## FeMoPSb in Pm
PBE results
DOS within ~0.2 eV of EF: 0.764 states/eV per atom
near-EF spin polarization: -18.06 %
largest atomic spin magnetic moment: 1.063 μB

## MoAg in Cmmm
LDA results
DOS within ~0.2 eV of EF: 0.671 states/eV per atom
average Fermi velocity: 5.654 10⁵ m/s

## CdPbSe2 in P4mm, pressurized to 4 GPa
rev-vdW-DF2 results
DOS within ~0.2 eV of EF: 0.249 states/eV per atom
average Fermi velocity: 3.847 10⁵ m/s

## B4N2AsP in P1, uniaxially strained by +2% along [001], zero transverse strain
r²SCAN+rVV10 results
DOS within ~0.2 eV of EF: 0.134 states/eV per atom

## ordered PtGe0.5Si0.5 in Pmn21, -1.5% (010) biaxial strain
AM05 results
remark: doubtful: the k-mesh, or the interpolation on it, may be too coarse
DOS within ~0.2 eV of EF: 0.248 states/eV per atom

## PtSi in F-43m
r2SCAN results
DOS within ~0.2 eV of EF: 0.389 states/eV per atom
average Fermi velocity: 9.949 10⁵ m/s
ΔE relative to Pnma: 265.3 meV per atom

## MoWO5 in Amm2
vdW-DF results
DOS within ~0.2 eV of EF: 0.330 states/eV per atom

## ThBi2 in P4/nmm
PBEsol results
remark: doubtful
DOS within ~0.2 eV of EF: 0.414 states/eV per atom